First-principles data

1. gas-phase reaction ZnH(NMe2) → ZnH2 + MeN=CH2: CCSD(T)//PBE0-D3(BJ) (remark: not checked against measurements) enthalpy of reaction at 298 K 112.5 kJ mol⁻¹
2. gas-phase reaction SiH3Br → SiH3 + Br: ωB97M(2)//PBE0-D3(BJ) (remark: not checked against measurements) enthalpy of reaction at 298 K 386.4 kJ mol⁻¹
3. the gas-phase reaction Al(CH3)3 + cyclo[OSiH2OSiH2OSiH2OSiH2] → Al(OSiH2OSiH2OSiH2OSiH2CH3)(CH3)2, second reactant: a molecular model of a siloxane ring of four Si; surface modeled: silica: ωB97M-V//ωB97X-D3(BJ) (remark: not checked against measurements; the new group bends back onto the metal, which a surface may not allow) ΔH$_{rxn}$ at 298 K -123.5 kJ mol⁻¹, ΔG$_{r}$ at 1 bar and 100 °C -56.6 kJ mol⁻¹, ΔG$_{r}$ at 1 bar and 200 °C -39.2 kJ mol⁻¹, ΔG$_{r}$ at 1 bar and 300 °C -22.2 kJ mol⁻¹, ΔG$_{r}$ at 1 bar and 400 °C -5.5 kJ mol⁻¹
4. the gas-phase reaction AlH(CH3)Cl → AlCl + CH4: optB88-vdW//PBE0-D3(BJ) (remark: not checked against measurements) enthalpy of reaction at 298 K 51.0 kJ mol⁻¹